substitutional Cu on Ru sites at the RuAl(110)/O-terminated α-quartz SiO₂(0001) coincidence interface (site of lowest segregation energy, one solute atom per 1.26 nm², near-coincidence match of 10:6 surface cells, in-plane rotation 0°, misfit accommodated by straining SiO₂ 1.1% and -1%) was studied in DFT (r2SCAN) (remark: an idealized interface, with no sites tried inside the SiO2; the partner has distorted; may not be fully relaxed; the host has moments that may be an artifact; the interface was relaxed in a higher electronic state), where its nearest O neighbor distance of the Cu solute equals 2.02 Å, its nearest Ru neighbor distance of the Cu solute equals 2.49 Å, its nearest Al neighbor distance of the Cu solute equals 2.50 Å, its Cu solute charge from Bader analysis equals -0.18 e and its Voronoi polyhedral volume of the Cu solute atom equals 16.0 Å³.